Calculated properties

amorphous gallium zinc oxide with an atomic Ga:Zn ratio of 5:1, O atom (neighbours Ga at 1.86 Å (which has 4 O), Ga at 1.91 Å (4 O), Ga at 2.06 Å (5 O); 1.6 Å from the defect) at an O vacancy (charge +2; the missing O was bonded to 2 Ga and 1 Zn; nearest metals Ga at 2.0 Å, Ga at 2.1 Å, Zn at 2.5 Å, Ga at 3.6 Å and Zn at 3.7 Å) by r2SCAN with a full core hole (remark: such values missed their lab check; a learned potential made the glass) => ΔE_onset (O K-edge XAS, relative to the same atom without the defect) 0.41 eV, shift in the center of gravity of the O K-edge absorption relative to the same atom without the defect -0.27 eV
bixbyite In2O3(111) ALD starting surface with 3.4 bridging hydroxyls (OH) per nm², reaction (O)2InMe* + H2O → (O)2In(OH)* + CH4 (co-reactant's ligand exchange; following O-H* + InMe3 → O-InMe2* + CH4 and then O-H* + O-InMe2* → (O)2InMe* + CH4; the grafted In is bonded to three O of the surface), 1.78 nm² supercell by r2SCAN+rVV10 => d_In-O (new bond, final state) 1.98 Å
bond-breaking step IrH(PF3)4* → Ir(PF3)4* + H* on oxygen-precovered iridium (111), 5.0 O nm⁻², supercell area of 1.61 nm² by harmonic transition-state theory on r2SCAN+rVV10//rev-vdW-DF2 (remark: the same calculation in rev-vdW-DF2 missed its lab check on clean surfaces' barriers; any barrier to entering the layer is left out; the saddle is mainly another motion than the bond's breaking) => log10 of the reactive sticking coefficient at 300 °C, neglecting site blocking by the layer 0.0
SiO2(101) (α-cristobalite, 4.9 single silanols/nm²), reaction O-SiH2I* + O → O-SiHI* + OH (hydrogen abstraction by a radical; following O-H* + SiH2I2 → O-SiH2I* + HI; the grafted Si is bonded to one O of the surface), cell area 1.63 nm² by r2SCAN+rVV10 (remark: not checked against measurements; a spin crossing wasn't calculated; no saddle was found) => Ea from the initial state of the path 0.00 eV
SnSSe (S-Sn-Se from the bottom) on PtSe2 bilayer midway between AbC AcB and AbC BaC stacking, sites labeled bottom to top, uppercase for anions and lowercase for cations, strained to the same lattice parameter by LDA (remark: not checked against measurements; rough, as the gap is nearly or fully closed) => stacking energy ΔE_stack relative to the AbC AcB registry 14.82 meV per unit cell, vertical separation between the closest atomic planes of neighboring layers 2.869 Å, electrostatic potential jump from the vacuum below to the vacuum above 269.9 mV
Cl at an interstitial site in amorphous In-Ga-Zn oxide (In:Ga:Zn = 2:3:1 at. ratio), mean over sites, EF = Ec, versus ½Cl2 by HSE06 (remark: a learned potential made the glass; not checked against measurements) => E^f (q = -1) -0.69 eV
unpassivated In0.5Ga0.5As(110) surface, etch step *InCl2 + Cl2(g) → *InCl2-Cl + Cl (on 1 As and 1 In), where Cl is shared with In (Cl2 splitting its Cl-Cl bond; once the site has reacted with 2 Cl2), 1.46 nm² supercell by r2SCAN+rVV10 (remark: the alloy is an ordered stand-in; the saddle may be that of another motion) => zero-point correction to the activation barrier (from an intermediate) -0.01 eV, zero-point vibrational energy correction to the TS energy, with separated reactants as the zero of energy 0.02 eV
amorphous Ga-Zn oxide (Ga:Zn = 1:5), Ga atom (bonded to 4 O; 3.96 Å from the defect) at interstitial H (charge +1; as a hydroxyl; nearest metals Zn at 2.5 Å, Zn at 2.5 Å, Zn at 2.6 Å, Zn at 2.8 Å and Zn at 2.9 Å) by r2SCAN (remark: not checked against measurements; a learned potential made the glass; includes a lasting rearrangement of the glass; without the cell's charged background, about 0.2 eV higher per unit of positive charge; with the core hole its sign may differ) => initial-state Ga 1s binding energy relative to the average for gallium in the defect-free film -0.14 eV, ΔEB(Ga 1s, initial state) with respect to the same site in the defect-free cell -0.05 eV
(001)-oriented ferroelectric PbZr0.5Ti0.5O3 film (P4mm) sandwiched between short-circuited cobalt-terminated CoAl(001) electrodes, 16 cation planes thick, ending in (Zr,Ti)O2 below and PbO above, ordered alloy, CsCl-type CoAl strained to fit the film, abrupt single-domain model, polarized toward the top interface by r2SCAN+rVV10 (remark: not checked against measurements; sensitive to spin) => D at the film center 75.8 μC/cm²
amorphous indium zinc oxide with an atomic In:Zn ratio of 2:1, In atom (bonded to 6 O; to 5 O without the defect; 2.53 Å from the defect) at an O vacancy holding two H (charge +2; as one H on metal and a hydroxyl; the missing O was bonded to 3 In and 1 Zn; nearest metals In at 2.1 Å, In at 2.1 Å, In at 2.6 Å, Zn at 2.9 Å and In at 3.2 Å) by r2SCAN (remark: not checked against measurements; a learned potential made the glass; without the cell's charged background, about 0.2 eV higher per unit of positive charge; with the core hole its sign may differ) => initial-state In 1s binding energy relative to the average for indium in the defect-free film 0.17 eV, ΔEB(In 1s, initial state) with respect to the same site in the defect-free cell 0.43 eV
Ag replacing Al at the (112)[1-10] STGB in θ-CuAl2, most favorable segregation site, 1 solute per 0.83 nm² by r2SCAN => shortest Ag–Cu interatomic distance involving the solute 2.66 Å, shortest Ag–Al interatomic distance involving the solute 2.70 Å, Voronoi volume VV of solute Ag 16.3 Å3
hydroxylated anatase TiO2(001), with 4.7 terminal OH per nm², O atom (in C2H3O2; bonded to C, and to Ti of the surface) of the adsorbed product of the step OH* + AcOH → OAc* + H2O, coverage 0.78 per nm² by PBEsol ΔSCF on r2SCAN+rVV10 geometries (remark: the real surface's full reconstruction is left out; the product may have lower forms) => EB(O 1s) (adsorbate-free surface E_vac = 0, calibrated to one experimental line) 537.41 eV, O 1s CLS relative to the substrate component 1.73 eV
clean Mo(110) + 7.2 Cl/nm², recoil ejection of Cl from the surface, Cl recoil perpendicular to and away from the surface, outermost site, 3 Cl–Mo surface bonds, cell area 0.84 nm², 0 K by r2SCAN molecular dynamics (remark: this method missed its lab check on differences between elements' cohesive energies; the fragment may still share charge with the slab where its flight was stopped; from the kinematics of one elastic head-on hit from behind, so not a sputtering threshold) => binary-collision lower limit on the He ion energy needed for the threshold recoil 11.9 eV, binary-collision lower limit on the Ne ion energy needed for the threshold recoil 4.70 eV, binary-collision lower limit on the Ar ion energy needed for the threshold recoil 4.36 eV, binary-collision lower limit on the Kr ion energy needed for the threshold recoil 5.20 eV, binary-collision lower limit on the Xe ion energy needed for the threshold recoil 6.49 eV, minimum incident electron energy to transfer the threshold recoil energy 66.0 keV
monoclinic gallium sesquioxide, Ca dopant on a Ga site (CaGa), on Ga bonded to 6 O at 2.00 Å on average, magnetization 2 μB per cell at charge +1 and 1 μB per cell at charge 0, not the lowest-energy form at charge 0 by HISS => ΔQ in the one-dimensional configuration coordinate diagram (+1/0) 2.92 amu^½ Å, maximum atomic displacement between charge states +1 and 0 0.24 Å
gaseous SnBr2, name: tin dibromide by G0W0@ωB97X-D3(BJ)//ωB97X-D3(BJ) => IE of occupied level 1, numbered from the top with degenerate levels merged 9.7 eV
bare β-Si3N4(0001), N atom (in C6H18N3Ti; bonded to 2 C and Ti) of reacted Ti(NMe2)4 (split into C6H18N3Ti (on N and Si) and C2H6N (on Si)), coverage 0.67 per nm² by HSE06 ΔSCF on r2SCAN+rVV10 geometries (remark: its lab check passed, but had no case like this; the surface is metastable, as it has a lower form; other products may be lower) => EB(N 1s) (adsorbate-free surface E_vac = 0, calibrated to one experimental line) 403.44 eV, N 1s CLS relative to the substrate component 0.78 eV